DFT results

[r2SCAN+rVV10] a-SiBCN containing 8 at.% H (Si28B24N54C8H10 cell), reaction Si-N + CH3OH → Si-OCH3 + H-N of one molecule with one Si-N bond, transition state for attack at the Si of one SiN4 unit, on a typical 1.78 Å bond whose leaving N is shared by 3 Si at 111° and 122° to it (remark: the glass is a bond-switching model; other bonds change too): imaginary vibrational frequency with the remaining glass atoms frozen = 1116 cm^-1, distance between the attacked Si and the leaving N = 2.00 angstrom, Si···O separation of the attacked centre and the guest molecule's O = 1.95 angstrom, distance of the transferred hydrogen atom from the molecule's oxygen atom = 1.17 angstrom, d(N_leaving–H_transferred) = 1.36 angstrom
[r2SCAN+rVV10] vitreous GeS2, reaction S-S + HCl → S-Cl + H-S of one molecule with one S-S bond, at one 2.06 Å bond picked for a low product, with the attacked S bonded to 1 S and 1 Ge, and the leaving S to 1 S and 1 Ge at an angle of 114° to the bond, at the transition state (remark: a learned potential made the glass): imaginary vibrational frequency with the remaining glass atoms frozen = 25 cm^-1, distance between the attacked and leaving S atoms = 2.05 angstrom, S···Cl separation of the attacked centre and the guest molecule's Cl = 2.69 angstrom, distance of the transferred hydrogen atom from the molecule's chlorine atom = 2.85 angstrom, d(S_leaving–H_transferred) = 1.38 angstrom
[r2SCAN+rVV10] vitreous Al2SiO5, reaction Al-O + HCl → Al-Cl + H-O of one molecule with one Al-O bond, transition state, typical 1.75 Å bond, attacked Al [4 O], leaving O [1 Si, 2 Al, 116° and 150° to the bond] (remark: a learned potential made the glass; the attacked bond doesn't fully break; a higher saddle may lie on the way): imaginary vibrational frequency with the remaining glass atoms frozen = 321 cm^-1, distance between the attacked Al and the leaving O = 1.92 angstrom, Al···Cl separation of the attacked centre and the guest molecule's Cl = 2.25 angstrom, distance of the transferred hydrogen atom from the molecule's chlorine atom = 1.38 angstrom, d(O_leaving–H_transferred) = 1.31 angstrom
[r2SCAN+rVV10] amorphous organosilicate dielectric (SiCOH) averaging 0.33 methyl groups per silicon atom (simulated as Si30C10O55H30), reaction Si-O + H2S → Si-SH + H-O of one molecule with one Si-O bond, at one 1.63 Å bond picked for a low product, with the attacked Si bonded to 3 O and 1 C, and the leaving O to 2 Si at an angle of 151° to the bond, at the transition state (remark: the glass is a bond-switching model): imaginary vibrational frequency with the remaining glass atoms frozen = 74 cm^-1, distance between the attacked Si and the leaving O = 1.91 angstrom, Si···S separation of the attacked centre and the guest molecule's S = 2.58 angstrom, distance of the transferred hydrogen atom from the molecule's sulfur atom = 1.71 angstrom, d(O_leaving–H_transferred) = 1.12 angstrom
[r2SCAN+rVV10] vitreous GeSe2, reaction Ge-Se + H2O → Ge-OH + H-Se of one molecule with one Ge-Se bond, at one typical 2.36 Å bond of the attacked GeSe4 unit, leaving Se shared by 2 Ge with a bond angle of 95°, transition-state values (remark: a learned potential made the glass; a higher saddle may lie on the way): imaginary vibrational frequency with the remaining glass atoms frozen = 587 cm^-1, distance between the attacked Ge and the leaving Se = 3.43 angstrom, Ge···O separation of the attacked centre and the guest molecule's O = 1.88 angstrom, distance of the transferred hydrogen atom from the molecule's oxygen atom = 1.22 angstrom, d(Se_leaving–H_transferred) = 1.77 angstrom
[r2SCAN+rVV10] amorphous MgSiO3, reaction Mg-O + H2 → Mg-H + H-O of one molecule with one Mg-O bond, at one 2.03 Å bond picked as typical, with the attacked Mg bonded to 5 O, and the leaving O to 1 Si and 2 Mg at angles of 121° and 124° to the bond, at the transition state (remark: a learned potential made the glass; other bonds change too): imaginary vibrational frequency with the remaining glass atoms frozen = 445 cm^-1, distance between the attacked Mg and the leaving O = 2.97 angstrom, distance of the molecule's attacking hydrogen atom from the attacked magnesium atom = 1.88 angstrom, distance between the attacking H of the molecule and the transferred H = 1.65 angstrom, d(O_leaving–H_transferred) = 0.99 angstrom
[r2SCAN+rVV10] vitreous Si2N2O, reaction Si-N + H2S → Si-SH + H-N of one molecule with one Si-N bond, at the transition state, for one typical 1.75 Å Si–N bond, with the attacked Si bonded to 1 O and 3 N and the leaving N to 3 Si at 87° and 134° to the bond (remark: a learned potential made the glass; the attacked bond doesn't fully break): imaginary vibrational frequency with the remaining glass atoms frozen = 1359 cm^-1, distance between the attacked Si and the leaving N = 1.85 angstrom, Si···S separation of the attacked centre and the guest molecule's S = 2.32 angstrom, distance of the transferred hydrogen atom from the molecule's sulfur atom = 1.72 angstrom, d(N_leaving–H_transferred) = 1.45 angstrom
[r2SCAN+rVV10] Si30B8O72 model of borosilicate glass with four B for every 15 Si, reaction Si-O + H2 → Si-H + H-O of one molecule with one Si-O bond, at one typical 1.63 Å bond of the attacked SiO4 unit, leaving O shared by 2 Si with a bond angle of 124°, transition-state values (remark: the glass is a bond-switching model): imaginary vibrational frequency with the remaining glass atoms frozen = 879 cm^-1, distance between the attacked Si and the leaving O = 1.83 angstrom, distance of the molecule's attacking hydrogen atom from the attacked silicon atom = 1.65 angstrom, distance between the attacking H of the molecule and the transferred H = 1.25 angstrom, d(O_leaving–H_transferred) = 1.09 angstrom
[r2SCAN+rVV10] amorphous In2O3, reaction In-O + H2 → In-H + H-O of one molecule with one In-O bond, at one 2.05 Å bond picked for a low product, with the attacked In bonded to 5 O, and the leaving O to 3 In at angles of 100° and 141° to the bond, at the transition state (remark: a learned potential made the glass; reducing the cations instead may be far more favourable; the attacked bond doesn't fully break): imaginary vibrational frequency with the remaining glass atoms frozen = 593 cm^-1, distance between the attacked In and the leaving O = 2.18 angstrom, distance of the molecule's attacking hydrogen atom from the attacked indium atom = 2.50 angstrom, distance between the attacking H of the molecule and the transferred H = 0.95 angstrom, d(O_leaving–H_transferred) = 1.24 angstrom
[r2SCAN+rVV10] amorphous SiO2 of low density, reaction Si-O + HCl → Si-Cl + H-O of one molecule with one Si-O bond, at one 1.62 Å bond picked for a low transition state, with the attacked Si bonded to 4 O, and the leaving O to 2 Si at an angle of 123° to the bond, at the transition state (remark: the glass is a bond-switching model; the attacked bond doesn't fully break): imaginary vibrational frequency with the remaining glass atoms frozen = 321 cm^-1, distance between the attacked Si and the leaving O = 1.74 angstrom, Si···Cl separation of the attacked centre and the guest molecule's Cl = 2.47 angstrom, distance of the transferred hydrogen atom from the molecule's chlorine atom = 1.65 angstrom, d(O_leaving–H_transferred) = 1.13 angstrom
[r2SCAN+rVV10] borophosphosilicate glass (BPSG) with 3 B and 2 P atoms per 14 Si atoms (Si28B6P4O75 cell), reaction B-O + HBr → B-Br + H-O of one molecule with one B-O bond, one 1.38 Å B–O bond chosen for a low transition state, attacked B bonded to 3 O, leaving O bonded to 1 B and 1 Si at 127° to the bond, at the transition state (remark: the glass is a bond-switching model): imaginary vibrational frequency with the remaining glass atoms frozen = 295 cm^-1, distance between the attacked B and the leaving O = 1.55 angstrom, B···Br separation of the attacked centre and the guest molecule's Br = 2.51 angstrom, distance of the transferred hydrogen atom from the molecule's bromine atom = 1.90 angstrom, d(O_leaving–H_transferred) = 1.08 angstrom